Computed values

Within GGA-PBE, rutile VO2 (space group P42/mnm) (+0.75% shear strain between [001] and [110]) is found to have an average nearest-neighbor distance ⟨dNN⟩ of 1.923 Å, a shortest V–X distance (X in the first shell) of 1.921 Å and a largest V–ligand distance in the first coordination shell of 1.946 Å.

NbHf3O8 (space group P2/m, monoclinic) (under uniaxial strain of +3% in the [010] direction, other dimensions fixed) was studied in r²SCAN, where its average nearest-neighbor distance ⟨dNN⟩ equals 2.072 Å, its shortest Hf–X distance (X in the first shell) equals 2.070 Å and its largest Hf–ligand distance in the first coordination shell equals 2.118 Å.